| crystal | case | theory | remark | ΔE_mix vs. isostructural 2D ZrSn₂S₆ and 2D ZrSn₂Se₆ [meV/atom] |
|---|---|---|---|---|
| Sn₂ZrSe₅S | freestanding sheet | HSE03 | doubtful: it includes the strain energy of another functional's geometry | -9.707 |